Computed values

GaN(10-10), with one OH on each top Ga and one H on each top N, after replacing 6.1 OH per nm² by F, reaction OH(surface) + HF(g) → F(surface) + H2O(g), 0.99 nm² cell by HSE06//r2SCAN+rVV10 (remark: not checked against measurements) -> mean reaction energy (from zero up to this coverage) -0.28 eV, mean reaction energy (from 4.1 per nm² up to this coverage) -0.27 eV